First-principles data

| Compound | Symmetry | Method | Mean ε2 over 800–2500 nm (interband only, no Drude term) |
|---|---|---|---|
| Y3AlC3 | Pmma | r2SCAN+rVV10 | 18 |
| Pt3Ge | C2/m | r²SCAN | 36 |
| TiV3Ru4 | Pmmm | r²SCAN | 35 |
| Cu2Au8In | C2/m | r²SCAN | 27 |